Calculated properties

Y2Co4InGe3 (P-4m2)
functional: r²SCAN
occupation n_5p per In atom: 2.3
barycentre of the filled part of the In 5p band referenced to the Fermi energy: -3.81 eV
occupation n_4s per Ge atom: 1.4
barycentre of the filled part of the Ge 4s band referenced to the Fermi energy: -9.20 eV
occupation n_4p per Ge atom: 3.1
barycentre of the filled part of the Ge 4p band referenced to the Fermi energy: -3.47 eV

SnSb$_{6}$Te$_{10}$ (No. 166)
functional: r²SCAN+rVV10
occupation n_5s per Te atom: 1.9
centroid of the occupied Te 5s PDOS (E$_{VBM}$ = 0): -11.46 eV
occupation n_5p per Te atom: 4.3
centroid of the occupied Te 5p PDOS (E$_{VBM}$ = 0): -2.96 eV

FrIF$_{2}$ (No. 166)
functional: r²SCAN
occupation n_5p per I atom: 4.4
centroid of the occupied I 5p PDOS (E$_{VBM}$ = 0): -1.07 eV
occupation n_2p per F atom: 5.6
centroid of the occupied F 2p PDOS (E$_{VBM}$ = 0): -3.40 eV

BaSr2Fe2O6 (I4/mmm)
functional: r²SCAN+U
occupation n_5p per Ba atom: 5.9
centroid of the occupied Ba 5p PDOS (E$_{VBM}$ = 0): -10.85 eV
occupation n_3d per Fe atom: 5.8
centroid of the occupied Fe 3d PDOS (E$_{VBM}$ = 0): -5.22 eV
occupation n_2p per O atom: 5.3
centroid of the occupied O 2p PDOS (E$_{VBM}$ = 0): -2.10 eV

Y$_{3}$Mn$_{2}$Co$_{7}$ (No. 166)
functional: r²SCAN
occupation n_4d per Y atom: 2.3
barycentre of the filled part of the Y 4d band referenced to the Fermi energy: -2.38 eV
occupation n_3d per Mn atom: 5.7
barycentre of the filled part of the Mn 3d band referenced to the Fermi energy: -2.34 eV
occupation n_3d per Co atom: 7.8
barycentre of the filled part of the Co 3d band referenced to the Fermi energy: -2.30 eV

KNa$_{4}$Ag$_{3}$F$_{12}$ (No. 204)
functional: r²SCAN
occupation n_3p per K atom: 6.0
barycentre of the filled part of the K 3p band referenced to the Fermi energy: -11.59 eV
occupation n_4d per Ag atom: 9.0
barycentre of the filled part of the Ag 4d band referenced to the Fermi energy: -3.40 eV
occupation n_2p per F atom: 5.6
barycentre of the filled part of the F 2p band referenced to the Fermi energy: -3.24 eV

YScZn$_{2}$Sn$_{2}$ (No. 194)
functional: r²SCAN
occupation n_5s per Sn atom: 1.5
barycentre of the filled part of the Sn 5s band referenced to the Fermi energy: -8.07 eV
occupation n_5p per Sn atom: 3.6
barycentre of the filled part of the Sn 5p band referenced to the Fermi energy: -2.78 eV

Sr$_{3}$Nb$_{2}$O$_{7}$ (No. 139)
functional: r²SCAN
occupation n_4d per Nb atom: 3.0
barycentre of the filled part of the Nb 4d band referenced to the Fermi energy: -5.51 eV
occupation n_2p per O atom: 5.1
barycentre of the filled part of the O 2p band referenced to the Fermi energy: -5.84 eV

Ba2GaSi (Amm2)
functional: r²SCAN
occupation n_5p per Ba atom: 6.0
barycentre of the filled part of the Ba 5p band referenced to the Fermi energy: -14.00 eV
occupation n_4s per Ga atom: 1.4
barycentre of the filled part of the Ga 4s band referenced to the Fermi energy: -5.86 eV
occupation n_4p per Ga atom: 2.8
barycentre of the filled part of the Ga 4p band referenced to the Fermi energy: -1.86 eV

Pd4SnSb12 (Im-3)
functional: r²SCAN+rVV10
occupation n_4d per Pd atom: 9.2
barycentre of the filled part of the Pd 4d band referenced to the Fermi energy: -4.18 eV
occupation n_5s per Sn atom: 1.9
barycentre of the filled part of the Sn 5s band referenced to the Fermi energy: -6.67 eV
occupation n_5p per Sn atom: 2.1
barycentre of the filled part of the Sn 5p band referenced to the Fermi energy: -2.72 eV

Cs$_{6}$AgAu$_{2}$I$_{3}$ (No. 12)
functional: r²SCAN+rVV10
occupation n_5p per I atom: 5.7
centroid of the occupied I 5p PDOS (E$_{VBM}$ = 0): -2.05 eV

LaMoBO$_{6}$ (No. 14)
functional: r²SCAN
occupation n_5d per La atom: 1.0
centroid of the occupied La 5d PDOS (E$_{VBM}$ = 0): -2.66 eV
occupation n_4f per La atom: 0.2
centroid of the occupied La 4f PDOS (E$_{VBM}$ = 0): -1.65 eV
occupation n_4d per Mo atom: 3.4
centroid of the occupied Mo 4d PDOS (E$_{VBM}$ = 0): -3.59 eV